Simulation summary

Formula & Symmetry & Case & Method & Remark & Electron band mass [m0] \\
\hline
wolframite-type indium niobate & - & +2% biaxial strain in the (001) plane, other dimensions held & r2SCAN meta-GGA & - & 1.11 \\
NaZrPO5 & C2/c & +2.4% biaxial strain in the (001) plane & DFT (PBEsol) & doubtful & 1.37 \\
BaHf$_{2}$O$_{6}$Sr & R3m, No. 160 & - & r2SCAN meta-GGA & doubtful & 0.48 \\
C$_{7}$H$_{7}$NO$_{2}$Te$_{4}$ & P2$_{1}$/c, No. 14 & - & PBEsol+D3(BJ) & - & 3.59 \\